Calculated properties

crystal	space group	theory	result
Al₃La₁₂Sc	P4/mmm, #123	r2SCAN	reflectance (450 nm) 70 %; reflectance (550 nm) 71 %; reflectance (633 nm) 70 %; reflectance (650 nm) 70 %
Au₅CaY₄	P4/mmm, #123	r2SCAN	nearest neighbours (Y–Au) 3.03 Å; nearest neighbours (Ca–Au) 3.21 Å
Na3Sm3HfS8	R-3m	r2SCAN	mean electron mass 0.62 electron masses
B₄Fe₃O₁₂Pu	C2, #5	r²SCAN+U	volume 10 Å³ per atom
Au₃BiSr₂Zn₄	P-4m2, #115	r2SCAN	states at Fermi level with spin-orbit coupling 0.43 per eV per atom
Ba₅Ga₂Se₈	Cmce, #64	r²SCAN+rVV10	volume 30 Å³ per atom
BaCaPd2Al4	Amm2	r2SCAN	colour CIELAB (L*) 73; colour CIELAB (a*) 4; colour CIELAB (b*) 0.00; colour CIELAB (C*) 4
AgLa₃Pt	C2/m, #12	r2SCAN	states at the Fermi level 0.79 per eV per atom
BiSeY₂	R-3m, #166	r²SCAN+rVV10	nearest neighbours (Y–Se) 2.94 Å; nearest neighbours (Y–Bi) 3.09 Å
ordered MgIn₁.₇₅Al₀.₂₅	P-3m1, #164	r2SCAN	width of hyperbolic range 0.00 eV; mean interband ε2 from 800 to 2500 nm 74
Sr2Rh3PtBi4	P-4m2	r²SCAN+rVV10	absorption of a small sphere in water (400 to 700 nm) 26 μm²/μm³; absorption of a small sphere in water (700 to 1350 nm) 7.6 μm²/μm³
TiTaSn	I4/mmm	r2SCAN	colour CIELAB (L*) 74; colour CIELAB (a*) 1; colour CIELAB (b*) 4; colour CIELAB (C*) 4
Au₂CuRbS₂	C2/m, #12	r²SCAN+rVV10	electrons per atom (filled shells, S 3p) 4.8; band centre from the valence band top (filled shells, S 3p) -3.85 eV
Au₄Ga₃La₂Pd	P-4m2, #115	r2SCAN	unscreened plasma energy of free electrons 4.56 eV; least unscreened plasma energy over polarisations 3.33 eV; lowest plasmon 11.37 eV; plasmonic quality −ε1/ε2 at 633 nm 0.41; sunlight absorbed by an opaque piece 36 %; daylight through a 10 nm film 32 %
AuIn₄PdSr₂	Amm2, #38	r2SCAN	resistivity times mean free path along worst axis 22.2 ×10⁻¹⁶ Ω m²
Cd₂SnO₄ (cadmium stannate)	Pbam, #55	HSE06	computed band gap 2.0 eV
C₁₈H₃₀F₂O₂P₂	P-1, #2	r²SCAN+rVV10	field gradient Vzz (F) 27.9 ×10²¹ V/m²; field gradient's asymmetry (F) 0.17
Zr2Pd9Sn	P4/mmm	r2SCAN	states at Fermi level with spin-orbit coupling 0.17 per eV per atom
Ca2MnNi4Ge3	P-4m2	r2SCAN	log moment slope with log volume 0.48; hydrostatic bulk modulus 103 GPa
Ti4Se5S	C2/m	r2SCAN	resistivity times mean free path along worst axis 95.1 ×10⁻¹⁶ Ω m²
C₁₀H₁₂AgAsF₆N₄	C2/c, #15	r²SCAN+rVV10	energy of formation -0.6 eV per atom
K₂O₆PaPu	P4/mmm, #123	r²SCAN+U	net moment 0.0 μB per atom
As₃Mg₄	I-43d, #220	r2SCAN	unscreened plasma energy of free electrons 2.66 eV; lowest plasmon 16.18 eV; sunlight absorbed by an opaque piece 61 %; daylight through a 10 nm film 60 %; mean interband ε2 from 800 to 2500 nm 15
FeTa₃W₂	P4/mmm, #123	r2SCAN	resistivity times mean free path along worst axis 19.4 ×10⁻¹⁶ Ω m²